Computed values

At the DFT-r2SCAN level, a Zn atom (bonded to 4 O; 3.92 Å from the defect) at an O vacancy (charge 0; the missing O was bonded to 1 In and 3 Zn; nearest metals In at 1.6 Å, Zn at 1.8 Å, Zn at 2.2 Å, Zn at 2.6 Å and In at 3.2 Å) in amorphous InGaZnO4 (remark: such values missed their lab check; a learned potential made the glass) shows a nuclear quadrupole coupling constant C_Q of ⁶⁷Zn of 24.5 MHz and an electric field gradient asymmetry parameter of 0.06.